First-principles data

crystal & symmetry & case & functional & result \\
\hline
NaSO4 & P-1, no. 2 & (001) surface plane, t_film = 5.8 Å & r2SCAN+D3(BJ) & ionization energy 7.68 eV \\
PtTaNbTe6 & Cm, no. 8 & - & rVV10 & bulk modulus 34 GPa \\